Calculated properties

ScMo2Ga4 (space group I4/mmm), (101) surface, 8.2 Å film / GGA-PBEsol / specific surface energy: 1.59 J m⁻²